Simulation summary

crystal  space group  method  remark  mixing energy relative to MnCoPd$_{6}$ and NiCoPd$_{6}$ in the P4/mmm structure [meV atom⁻¹]
intermetallic MnNiCo$_{2}$Pd$_{12}$  I4/mmm, #139  LDA (VWN)  doubtful: it includes the strain energy of another functional's geometry  -1.428